1. epi-Si0.5Ge0.5 on (001) Si with no strain relaxation, Ge atom (bonded to 3 Si at 2.38 to 2.40 Å and 1 Ge at 2.43 Å; 3.8 Å from the defect's centre; 0.7 Å into the Si0.5Ge0.5 from the interface) at a Ge vacancy (charge 0; 3.5 Å into the Si0.5Ge0.5 from the interface) in a stack: HSE06 ΔSCF (remark: atoms' shifts narrowly missed their lab check; one small model of the interface) core-level Ge 2p binding-energy shift (relative to the same atom without the defect) -0.10 eV